Relaxed structures from a DFT study of the etch step (*O)3Si(OH) + HF(g) + H2O(g) → (*O)3SiF + H2O(g) + H2O(g) (HF replacing OH, with H2O as the proton's relay) on α-quartz SiO2(10-10) with 7.6 vicinal silanols per nm²

They can include metastable forms, forms that only their symmetry keeps from distorting, and reference structures, such as a clean host or a free molecule. Many lattices were held, and may come from another functional. Learned potentials proposed many of the starting structures, and made any amorphous part.

A slab (1 F, 23 H, 71 O and 30 Si atoms), relaxed in r2SCAN+rVV10 with the first 50 atoms held:
125
Lattice="11.1211 0 0 0.9374 11.7659 0 0 0 25" pbc="T T F"
O 2.27 1.44 6
O 9.13 3.794 6
O 4.869 6.147 6
O 11.729 8.5 6
O 7.468 10.853 6
H 9.507 0.821 6.15
H 1.326 1.627 6.058
H 5.245 3.174 6.15
H 8.186 3.98 6.058
H 0.985 5.527 6.15
H 3.925 6.333 6.058
H 7.845 7.88 6.15
H 10.785 8.686 6.058
H 3.584 10.234 6.15
H 6.524 11.04 6.058
O 10.154 1.363 6.607
O 5.893 3.716 6.607
O 1.633 6.069 6.607
O 8.493 8.422 6.607
O 4.232 10.776 6.607
Si 2.844 0.477 7.166
Si 9.704 2.83 7.166
Si 5.443 5.183 7.166
Si 1.182 7.536 7.166
Si 8.042 9.889 7.166
O 4.239 1.069 7.729
O 11.099 3.422 7.729
O 6.838 5.776 7.729
O 2.577 8.129 7.729
O 9.437 10.482 7.729
O 1.736 0.404 8.335
O 8.596 2.757 8.335
O 4.335 5.111 8.335
O 11.195 7.464 8.335
O 6.935 9.817 8.335
O 6.589 1.14 8.897
O 2.328 3.493 8.897
O 9.188 5.846 8.897
O 4.928 8.199 8.897
O 11.788 10.553 8.897
Si 5.005 1.33 9.123
Si 0.744 3.684 9.123
Si 7.604 6.037 9.123
Si 3.343 8.39 9.123
Si 10.203 10.743 9.123
Si 8.002 1.723 9.425
Si 3.741 4.076 9.425
Si 10.601 6.429 9.425
Si 6.34 8.782 9.425
Si 2.079 11.135 9.425
O 4.751 2.842 9.642
O 3.08 9.895 9.648
O 9.008 0.481 9.658
O 0.482 5.188 9.657
O 7.343 7.54 9.659
O 11.296 2.63 10.201
O 7.064 4.981 10.217
O 2.808 7.334 10.219
O 9.607 9.681 10.181
O 4.475 0.306 10.272
O 0.951 0.159 10.819
O 7.82 2.502 10.824
O 3.522 4.845 10.824
O 10.403 7.21 10.819
O 6.128 9.585 10.808
Si 0.668 1.648 11.372
Si 7.533 3.987 11.392
Si 3.28 6.34 11.396
Si 10.074 8.695 11.36
Si 5.841 11.044 11.465
O 2.034 2.244 12.011
O 4.681 6.841 12.03
O 11.416 9.318 12.004
O 8.899 4.544 12.062
O 7.25 11.599 12.093
O 8.888 8.592 12.442
O 10.596 1.57 12.456
O 6.323 3.895 12.452
O 2.082 6.303 12.479
O 4.717 10.956 12.619
O 2.732 9.436 12.934
O 11.286 4.595 13.234
O 7.061 6.839 13.242
O 4.383 2.283 13.274
Si 1.187 9.612 13.302
O 9.605 11.742 13.347
Si 2.81 2.588 13.379
Si 9.708 4.864 13.421
Si 5.497 7.22 13.373
Si 7.071 0.191 13.466
Si 8.446 7.589 13.636
O 5.441 8.816 13.593
Si 10.127 0.597 13.657
Si 5.813 2.956 13.665
Si 1.567 5.317 13.657
Si 4.13 9.795 13.732
O 2.634 4.116 13.829
O 9.543 6.418 13.83
O 0.978 11.136 13.824
O 6.84 1.731 13.895
O 2.238 1.613 14.578
O 9.186 3.886 14.633
O 4.902 6.368 14.639
O 0.718 8.656 14.566
H 2.911 0.234 14.681
O 7.526 10.977 14.692
H 1.3 1.67 14.83
H 10.896 8.671 14.794
H 8.273 3.985 14.942
O 5.835 3.811 15.032
H 5.44 4.709 15.005
H 1.251 7.047 14.986
O 8.468 8.428 15.015
H 8.102 9.336 14.973
H 6.601 11.036 14.955
O 4.109 11.062 14.965
O 10.3 1.412 15.055
H 9.896 2.307 15.065
O 1.502 6.105 15.056
H 4.163 6.791 15.1
F 3.586 8.826 15.073
H 3.452 10.845 15.731
H 2.025 9.696 16.336
H 1.493 11.137 16.413
O 2.25 10.585 16.653

A slab (1 F, 23 H, 71 O and 30 Si atoms), relaxed in r2SCAN+rVV10 with the first 50 atoms held:
125
Lattice="11.1211 0 0 0.9374 11.7659 0 0 0 25" pbc="T T F"
O 2.27 1.44 6
O 9.13 3.794 6
O 4.869 6.147 6
O 11.729 8.5 6
O 7.468 10.853 6
H 9.507 0.821 6.15
H 1.326 1.627 6.058
H 5.245 3.174 6.15
H 8.186 3.98 6.058
H 0.985 5.527 6.15
H 3.925 6.333 6.058
H 7.845 7.88 6.15
H 10.785 8.686 6.058
H 3.584 10.234 6.15
H 6.524 11.04 6.058
O 10.154 1.363 6.607
O 5.893 3.716 6.607
O 1.633 6.069 6.607
O 8.493 8.422 6.607
O 4.232 10.776 6.607
Si 2.844 0.477 7.166
Si 9.704 2.83 7.166
Si 5.443 5.183 7.166
Si 1.182 7.536 7.166
Si 8.042 9.889 7.166
O 4.239 1.069 7.729
O 11.099 3.422 7.729
O 6.838 5.776 7.729
O 2.577 8.129 7.729
O 9.437 10.482 7.729
O 1.736 0.404 8.335
O 8.596 2.757 8.335
O 4.335 5.111 8.335
O 11.195 7.464 8.335
O 6.935 9.817 8.335
O 6.589 1.14 8.897
O 2.328 3.493 8.897
O 9.188 5.846 8.897
O 4.928 8.199 8.897
O 11.788 10.553 8.897
Si 5.005 1.33 9.123
Si 0.744 3.684 9.123
Si 7.604 6.037 9.123
Si 3.343 8.39 9.123
Si 10.203 10.743 9.123
Si 8.002 1.723 9.425
Si 3.741 4.076 9.425
Si 10.601 6.429 9.425
Si 6.34 8.782 9.425
Si 2.079 11.135 9.425
O 4.749 2.837 9.647
O 9.009 0.483 9.652
O 0.484 5.19 9.651
O 7.342 7.542 9.658
O 3.081 9.894 9.656
O 4.418 0.283 10.216
O 0.227 2.639 10.243
O 7.078 4.982 10.215
O 2.803 7.343 10.228
O 9.606 9.687 10.186
O 0.946 0.15 10.824
O 7.829 2.51 10.822
O 3.548 4.855 10.819
O 10.396 7.217 10.814
O 6.087 9.563 10.817
Si 0.669 1.63 11.424
Si 7.602 4.008 11.385
Si 3.223 6.325 11.405
Si 10.002 8.68 11.375
Si 5.8 11.045 11.4
O 8.991 4.571 12.01
O 7.16 11.614 12.045
O 4.557 6.867 12.149
O 11.296 9.286 12.127
O 2.005 2.154 12.158
O 1.968 6.205 12.412
O 8.727 8.533 12.351
O 10.56 1.543 12.466
O 6.458 3.995 12.508
O 4.614 10.949 12.513
O 4.458 2.422 13.08
O 9.53 11.645 13.117
O 2.571 9.323 13.175
Si 7.027 0.169 13.406
Si 2.892 2.538 13.458
O 11.213 4.646 13.452
Si 9.626 4.908 13.463
O 6.879 6.996 13.463
Si 1.004 9.59 13.465
Si 9.971 0.569 13.611
Si 5.876 2.976 13.621
Si 5.286 7.2 13.552
Si 4.001 9.939 13.607
Si 1.561 5.286 13.687
Si 8.341 7.666 13.667
O 6.88 1.727 13.8
O 9.395 6.456 13.848
O 2.603 4.077 13.862
O 5.031 8.753 13.917
O 11.953 11.134 13.92
O 8.983 3.939 14.616
O 7.44 11.002 14.624
O 2.7 1.559 14.713
O 4.735 6.235 14.747
O 11.657 8.612 14.691
H 9.463 2.314 14.927
H 8.063 4.074 14.9
O 9.799 1.392 14.995
O 5.887 3.756 15.038
O 1.742 6.18 15.029
H 3.792 6.276 14.991
H 1.301 7.055 15.025
O 8.546 8.587 14.978
H 10.722 8.644 14.961
H 8.119 9.478 14.961
F 3.763 10.672 14.989
H 5.446 4.63 15.053
H 1.925 1.403 15.329
H 6.804 11.462 15.257
H 4.092 0.923 15.616
O 4.882 0.611 16.112
H 11.158 1.085 16.118
H 1.941 11.677 16.307
O 0.93 0.862 16.451
H 4.528 0.188 16.9

A slab (1 F, 23 H, 71 O and 30 Si atoms), relaxed in r2SCAN+rVV10 with the first 50 atoms held:
125
Lattice="11.1211 0 0 0.9374 11.7659 0 0 0 25" pbc="T T F"
O 2.27 1.44 6
O 9.13 3.794 6
O 4.869 6.147 6
O 11.729 8.5 6
O 7.468 10.853 6
H 9.507 0.821 6.15
H 1.326 1.627 6.058
H 5.245 3.174 6.15
H 8.186 3.98 6.058
H 0.985 5.527 6.15
H 3.925 6.333 6.058
H 7.845 7.88 6.15
H 10.785 8.686 6.058
H 3.584 10.234 6.15
H 6.524 11.04 6.058
O 10.154 1.363 6.607
O 5.893 3.716 6.607
O 1.633 6.069 6.607
O 8.493 8.422 6.607
O 4.232 10.776 6.607
Si 2.844 0.477 7.166
Si 9.704 2.83 7.166
Si 5.443 5.183 7.166
Si 1.182 7.536 7.166
Si 8.042 9.889 7.166
O 4.239 1.069 7.729
O 11.099 3.422 7.729
O 6.838 5.776 7.729
O 2.577 8.129 7.729
O 9.437 10.482 7.729
O 1.736 0.404 8.335
O 8.596 2.757 8.335
O 4.335 5.111 8.335
O 11.195 7.464 8.335
O 6.935 9.817 8.335
O 6.589 1.14 8.897
O 2.328 3.493 8.897
O 9.188 5.846 8.897
O 4.928 8.199 8.897
O 11.788 10.553 8.897
Si 5.005 1.33 9.123
Si 0.744 3.684 9.123
Si 7.604 6.037 9.123
Si 3.343 8.39 9.123
Si 10.203 10.743 9.123
Si 8.002 1.723 9.425
Si 3.741 4.076 9.425
Si 10.601 6.429 9.425
Si 6.34 8.782 9.425
Si 2.079 11.135 9.425
O 9.008 0.483 9.654
O 4.745 2.836 9.652
O 0.483 5.188 9.654
O 7.344 7.542 9.652
O 3.083 9.896 9.652
O 4.45 0.285 10.229
O 11.321 2.63 10.213
O 7.055 4.991 10.224
O 2.796 7.344 10.223
O 9.612 9.686 10.19
O 0.956 0.152 10.822
O 7.807 2.509 10.819
O 3.556 4.866 10.819
O 10.389 7.211 10.816
O 6.122 9.562 10.82
Si 0.672 1.639 11.391
Si 7.479 3.979 11.405
Si 3.206 6.332 11.408
Si 10.013 8.679 11.38
Si 5.824 11.039 11.409
O 2.034 2.211 12.062
O 8.811 4.544 12.136
O 11.321 9.281 12.112
O 7.175 11.598 12.097
O 4.513 6.901 12.18
O 6.229 3.865 12.42
O 1.927 6.198 12.386
O 8.748 8.542 12.37
O 10.591 1.567 12.456
O 4.599 10.93 12.464
O 2.592 9.309 13.2
O 9.556 11.739 13.205
O 4.326 2.293 13.402
O 11.145 4.653 13.419
O 6.852 7.03 13.446
Si 7.036 0.188 13.456
Si 2.741 2.555 13.475
Si 9.555 4.902 13.526
Si 1.024 9.595 13.456
Si 10.041 0.61 13.641
Si 5.26 7.242 13.574
Si 4.004 9.987 13.635
Si 5.786 2.946 13.684
Si 1.484 5.315 13.67
Si 8.322 7.681 13.679
O 6.84 1.74 13.858
O 2.526 4.098 13.871
O 9.355 6.458 13.885
O 12.002 11.148 13.869
O 5.015 8.786 13.981
O 2.121 1.59 14.65
O 8.995 3.948 14.732
O 11.633 8.635 14.678
O 7.462 11.013 14.673
O 4.73 6.251 14.761
H 2.593 0.041 14.898
H 1.199 1.718 14.928
O 10.075 1.454 15.019
H 9.66 2.342 15.007
O 5.935 3.824 15.037
H 8.055 4.009 14.976
H 5.485 4.697 15.05
O 1.652 6.207 15.008
H 3.793 6.298 15.02
H 1.225 7.091 15.007
O 8.515 8.597 14.993
H 10.702 8.696 14.956
H 8.097 9.493 14.979
O 3.825 10.864 14.992
H 7.02 11.505 15.431
H 4.21 10.587 16.439
O 5.313 0.627 16.495
H 4.742 0.045 17.036
H 5.819 1.179 17.098
F 4.539 10.566 17.351

A slab (1 F, 23 H, 71 O and 30 Si atoms), relaxed in r2SCAN+rVV10 with the first 50 atoms held:
125
Lattice="11.1211 0 0 0.9374 11.7659 0 0 0 25" pbc="T T F"
O 2.27 1.44 6
O 9.13 3.794 6
O 4.869 6.147 6
O 11.729 8.5 6
O 7.468 10.853 6
H 9.507 0.821 6.15
H 1.326 1.627 6.058
H 5.245 3.174 6.15
H 8.186 3.98 6.058
H 0.985 5.527 6.15
H 3.925 6.333 6.058
H 7.845 7.88 6.15
H 10.785 8.686 6.058
H 3.584 10.234 6.15
H 6.524 11.04 6.058
O 10.154 1.363 6.607
O 5.893 3.716 6.607
O 1.633 6.069 6.607
O 8.493 8.422 6.607
O 4.232 10.776 6.607
Si 2.844 0.477 7.166
Si 9.704 2.83 7.166
Si 5.443 5.183 7.166
Si 1.182 7.536 7.166
Si 8.042 9.889 7.166
O 4.239 1.069 7.729
O 11.099 3.422 7.729
O 6.838 5.776 7.729
O 2.577 8.129 7.729
O 9.437 10.482 7.729
O 1.736 0.404 8.335
O 8.596 2.757 8.335
O 4.335 5.111 8.335
O 11.195 7.464 8.335
O 6.935 9.817 8.335
O 6.589 1.14 8.897
O 2.328 3.493 8.897
O 9.188 5.846 8.897
O 4.928 8.199 8.897
O 11.788 10.553 8.897
Si 5.005 1.33 9.123
Si 0.744 3.684 9.123
Si 7.604 6.037 9.123
Si 3.343 8.39 9.123
Si 10.203 10.743 9.123
Si 8.002 1.723 9.425
Si 3.741 4.076 9.425
Si 10.601 6.429 9.425
Si 6.34 8.782 9.425
Si 2.079 11.135 9.425
O 9.005 0.481 9.655
O 4.744 2.835 9.652
O 0.483 5.189 9.652
O 7.347 7.543 9.654
O 3.084 9.897 9.652
O 4.458 0.286 10.232
O 11.314 2.631 10.211
O 7.021 4.982 10.197
O 2.805 7.349 10.238
O 9.639 9.691 10.205
O 0.946 0.155 10.82
O 7.794 2.504 10.817
O 3.539 4.862 10.819
O 10.403 7.212 10.819
O 6.14 9.567 10.82
Si 0.614 1.63 11.399
Si 7.436 3.975 11.385
Si 3.236 6.334 11.423
Si 10.067 8.686 11.385
Si 5.826 11.038 11.409
O 1.938 2.191 12.144
O 8.753 4.572 12.102
O 4.588 6.891 12.125
O 11.397 9.262 12.108
O 7.16 11.598 12.136
O 10.463 1.523 12.387
O 6.18 3.838 12.386
O 8.829 8.592 12.406
O 4.588 10.922 12.446
O 2.005 6.228 12.462
O 11.146 4.605 13.216
O 2.619 9.328 13.332
O 4.272 2.294 13.406
Si 9.579 4.89 13.449
O 6.92 7.045 13.354
O 9.508 11.715 13.391
Si 6.981 0.195 13.515
Si 2.685 2.546 13.534
Si 5.324 7.236 13.525
Si 1.042 9.628 13.47
Si 10.021 0.629 13.66
Si 5.73 2.964 13.678
Si 1.437 5.299 13.669
Si 8.379 7.667 13.66
Si 4.065 9.993 13.662
O 9.418 6.448 13.841
O 0.896 11.187 13.842
O 6.767 1.742 13.892
O 2.462 4.083 13.939
O 5.096 8.788 13.935
O 2.134 1.558 14.722
O 9.049 3.938 14.671
O 4.754 6.257 14.679
O 11.587 8.738 14.732
O 7.389 10.989 14.724
H 10.634 8.787 14.94
H 2.748 0.029 14.964
O 10.171 1.506 15.008
H 1.206 1.645 15.001
H 9.749 2.394 15.009
O 5.879 3.865 15.003
H 8.124 4.018 14.96
H 5.438 4.749 14.987
O 1.295 6.134 15.031
H 0.94 7.037 14.968
O 8.554 8.544 15.012
H 8.106 9.415 15.032
O 4.05 10.875 15.03
H 6.479 11.08 15.038
H 4.446 6.655 15.538
H 1.775 9.029 16.259
H 3.062 9.905 16.287
O 2.581 9.204 16.769
F 4.082 7.298 16.908
H 3.435 8.057 16.867
